Mg8CoGa2 (space group C2/m); DFT (r2SCAN); principal EFG component Vzz at the Co site: 0.76 ×10²¹ V/m²; electric field gradient asymmetry η at the cobalt nucleus: 0.88; absolute value of eQV_zz/h at the cobalt nucleus: 7.74 MHz; maximum cobalt nuclear quadrupole resonance (NQR) frequency: 1.52 MHz; principal EFG component Vzz at the Ga site: 3.61 ×10²¹ V/m²; electric field gradient asymmetry η at the gallium nucleus: 0.74
LaFeTeO6 (space group P-31c); hybrid DFT (HSE06); calculated smallest direct band-gap energy Eg,dir: 3.84 eV; calculated Eg (with SOC): 3.78 eV
SnON (space group C2/m); r²SCAN+rVV10; formation energy relative to the convex hull: 148 meV/atom; cohesive energy: 4.55 eV/atom; volumetric mass density: 4.42 g/cm^3; energy of formation including the spin-orbit interaction: -0.837 eV/atom
Nb4InB2P (space group P-6m2); DFT (r2SCAN); unscreened Drude plasma energy: 2.12 eV; lowest bare plasma energy over all polarisations: 2.03 eV; lowest plasmon energy ħω_pl: 19.45 eV; solar absorptivity of the opaque material: 48 %; daylight transmittance of a 10 nm film: 22 %; width of the energy range where the principal components of Re ε differ in sign: 0.00 eV
NiAuO2 (space group R-3m); r²SCAN+U; 400–700 nm absorption cross section per volume of a sphere in water in the small-particle limit: 12 μm²/μm³; 700–1350 nm absorption cross section per volume of a sphere in water in the small-particle limit: 25 μm²/μm³
BaSnO3 (space group P2_1/c); DFT (r2SCAN); hole mass 4° off [10−1]: 3.0 m0; hole effective mass along the b axis: 5.7 m0; hole mass 2° off [101]: 8.2 m0
NaCa2PuBr8 (space group P2/m); r²SCAN+U; Pu 6d electron count per atom (filled states): 1.8; Pu 5f electron count per atom (filled states): 5.2; VBM-referenced center of mass of the occupied Pu 5f partial DOS: -0.55 eV; Br 4p electron count per atom (filled states): 5.6; VBM-referenced center of mass of the occupied Br 4p partial DOS: -1.77 eV
YTi(PO4)2 (space group C2); r²SCAN+U; hole effective mass along the b axis: 3.8 m0; mh* along c: 6.5 m0
Ba2CuAg (space group Pmc2_1); DFT (r2SCAN); average partial charge on barium by Bader partitioning: 1.03 e; average partial charge on copper by Bader partitioning: -0.96 e; average partial charge on silver by Bader partitioning: -1.11 e
SrLa2SnO6 (space group R3); r²SCAN shifted to the HSE06 gap; optical absorption edge at 1 μm⁻¹ (direct transitions only): 5.47 eV; calculated energy difference ΔE (absorption onset minus band gap): 0.38 eV; optical absorption edge at 10 μm⁻¹ (direct transitions only): 5.87 eV; optical absorption coefficient for vertical transitions at a wavelength of 589 nm: 0.00 per μm; limiting efficiency of a 0.5-micrometre-thick solar cell based on the direct absorption spectrum: 0.0 %
Y3InO (space group Ama2); r²SCAN+rVV10; N(EF): 0.38 per eV per atom
Sr2Pd3Ge2 (space group C2/m); DFT (r2SCAN); free-carrier plasma frequency: 3.19 eV; root mean square (RMS) electron velocity on the Fermi surface: 6.35 ×10⁵ m/s; ρ0λ product: 32.6 ×10⁻¹⁶ Ω m²; lowest plasma frequency ωp: 0.86 eV; Drude plasma energy (maximum over directions): 4.98 eV; resistivity–mean free path product along the best axis: 13.6 ×10⁻¹⁶ Ω m²